First-principles data

Q: What does r2SCAN ΔSCF on r2SCAN+rVV10 geometries give for a C atom (bonded to 3 H and Si; one of 3 alike) of intact adsorbed trimethyl(pyrrolidino)silane on clean TiN(100) (coverage 0.86 per nm²) (remark: not checked against measurements; the hole is probably overscreened in this small cell)?
A: The core-level C 1s binding-energy shift (relative to C bonded to 3 H and Si in gaseous SiMe3(NC4H8), after adding the adsorbate-free surface's work function) is -1.22 eV and the final-state (screening) part of the C 1s shift (relative to C bonded to 3 H and Si in gaseous SiMe3(NC4H8), after adding the adsorbate-free surface's work function) is -2.10 eV.

Task: estimate the transition-state theory on ωB97M-V//r2SCAN+rVV10 result for (cyclopentadienyl)tris(dimethylamido)hafnium adsorbed on a full inhibitor layer of methanesulfonic acid (bound by MeSO3H + NH2* → CH3SO3* + NH3; 3.4 per nm²), less one molecule per cell, on amorphous Si3N4 with 4.3 NH2 and 4.3 NH per 100 Å² of surface (1.16 nm² cell, gas at 10 Pa) (remark: not checked against measurements; one patch of a glass that a learned potential made; the slab has a lower form; with estimated vibrations).
Answer: log10 of the equilibrium fractional coverage by the intact molecule at 250 °C, ignoring reactions -5.4

Q: What does optB88-vdW//r2SCAN+rVV10 give for the reaction [C2H2N3]* + MoCl5 → Cl* + [C2H2N3]MoCl4 at a full inhibitor layer of 1,2,4-triazole (bound by triazole + OH* → C2H2N3* + H2O; 3.4 per nm²) on non-crystalline SiO2 with 4.1 surface OH groups per square nanometer (1.45 nm² cell) (remark: not checked against measurements; one patch of a glass that a learned potential made; the slab has a lower form)?
A: The transition-state energy relative to the separated reactants is -0.37 eV, the activation energy from the adsorbed state is 1.19 eV, the reaction energy from the separated reactants to the adsorbed products is -0.68 eV and the overall reaction energy, separated reactants to separated products is 0.39 eV.

Task: estimate the RPBE + Boltzmann transport result for theta-TaN (remark: the same calculation in r2SCAN missed its lab check).
Answer: electron mean free path in the a direction at 295 K, as the ρλ product over the electron-phonon resistivity 60.8 nm, electron mean free path λ along c at 295 K, from the ρλ product and the phonon-limited resistivity 72.3 nm, electron mean free path along [100], weighted by contribution to the current, at 295 K 82.4 nm and c-axis electron mean free path at 295 K (current-weighted average) 90.8 nm